| compound | space group | case | method | remark | result |
|---|---|---|---|---|---|
| InGaZnO₄ in the amorphous phase | - | O atom (bonded to 1 In, 1 Ga and 2 Zn; 2.49 Å from the defect) at interstitial H (charge +1; as a hydroxyl; nearest metals Ga at 2.4 Å, Zn at 2.5 Å, Zn at 2.7 Å, Zn at 2.8 Å and Ga at 3.0 Å) | r2SCAN | such values missed their lab check; a learned potential made the glass | ¹⁷O quadrupole coupling constant (C_Q) -3.03 MHz; quadrupolar asymmetry 0.81 |
| unsupported 6-cation-layer (001) slab cleaved from ferroelectric o-HfO₂ (Pca21) | - | polar axis: c, substitution: O → NH, number per face per cell: 2, cell area: 26 Å², face labels: by as-cut polarization | r2SCAN+rVV10 | not checked against measurements; the film left that phase as it relaxed, and what it became depends on the search | average Bader charge per cation in cation layer 1 from the P+ surface 2.51 e; average Bader charge per cation in cation layer 2 from the P+ surface 2.62 e; average Bader charge per cation in cation layer 3 from the P+ surface 2.65 e; average Bader charge per cation in cation layer 4 from the P+ surface 2.65 e; average Bader charge per cation in cation layer 5 from the P+ surface 2.62 e; average Bader charge per cation in cation layer 6 from the P+ surface 2.51 e |
| hydroxylated α-cristobalite SiO₂(101) (single silanols, 4.9 OH/nm²) | - | O atom (in C3H9OSi; bonded to C and Si; accepting an H bond from O) of the adsorbed product of the step O-SiMe3* + H2O2 → O-SiMe2(OMe)* + H2O (earlier: SiMe3(NMe2) binds at O-H and loses NMe2 as HNMe2), coverage = 0.61/nm2 | r2SCAN ΔSCF on r2SCAN+rVV10 geometries | its lab check passed, but had no case like this; the product may have lower forms | O 1s BE (vs. E_vac of the adsorbate-free surface, one-point calibration to experiment) 538.19 eV; ΔBE(O 1s) vs. the substrate peak 0.22 eV; O 1s core-level shift excluding final-state screening, relative to the same line of the substrate 0.14 eV; O 1s final-state shift vs. the substrate line 0.08 eV |
| reaction in which H₂O₂ keeps its own O–O bond while splitting the Ti–O bond of Ti(OH)₃–OSi(OH)₃ (a cluster model of titanium silicate) in water | - | microsolvated by 3 extra waters, 1 mol/L etchant, metal binds the entering ligand first | PBE0-D3(BJ)/SMD//B3LYP-D4 | this method missed its lab check; includes the metal's uptake of water; the metal may hold too few waters; forms with a further bridge, which can be much lower, were left out | reactant-complex free energy at 25 °C, referenced to the free reactants 2.3 kJ/mol; free energy of the Ti–O bond-forming transition state TS1 relative to the isolated reactants at 25 °C 47.0 kJ/mol; intermediate free energy referenced to the free reactants (bond not yet broken, entering group other than water bonded to the metal, 25 °C) 43.0 kJ/mol; ΔG of TS2 vs. separated reactants (Ti–O cleavage, 25 °C) 45.0 kJ/mol; Gibbs free energy of the product complex relative to the separated reactants at 25 °C -5.4 kJ/mol |
| diamond cubic Si | - | Au_{Si}, charge 0, spin 1/2, about C1 symmetry, nucleus: Si with 4 Si at 2.35 to 2.36 Å, 3.81 Å from the atom with the most spin | DD-PBE0 on HSE06 geometries | not the lowest state that a search found; the ground state is unsure | ∫(ρ↑ − ρ↓) dV over the atom's Voronoi cell 0.033 electrons |
| AlN | P63mc | cleavage through a sheet of Sc on Al sites in the (10-10) plane, wurtzite structure, 1.62 Sc per nm² or 1 per 4 primitive cells of the plane, neutral cell, cut between atomic planes 1.79 Å apart, with Al and N outermost on both sides | PBEsol on rescaled r2SCAN geometries | not checked against measurements | change in unrelaxed cleavage energy per Sc atom with respect to the pristine crystal -0.81 eV; peak cohesive stress in unrelaxed cleavage, approximated by the stress at r2SCAN's peak-stress opening 40.3 GPa; relative shift of the maximum traction from the pure-crystal value, estimated at the opening of maximum traction in r2SCAN -4.2 % |
| F at the asymmetric 70° grain boundary (10 -6 -4 1)/(8 -6 -2 -9) in hcp Ru | - | lowest arrangement found, 3.97 solute atoms per nm² | r2SCAN | not checked against measurements; the solute changed the boundary's structure; a lower structure may exist | segregation energy from its most stable site in bulk Ru, mean per solute atom (negative if bound) -3.52 eV |
| 4H-SiC | - | Mn_{Si}, 4H polytype, charge -2, spin 5/2, on the hexagonal site of Si, about C3v symmetry, nucleus: Si with 4 C at 1.82 to 1.90 Å, 3.08 Å from the atom with the most spin, mean of 9 alike | HSE06 | the isotropic part lacks core polarization | isotropic HFCC of ²⁹Si -5.63 MHz; anisotropic ²⁹Si hyperfine constant b (A∥ = a + 2b) -0.46 MHz |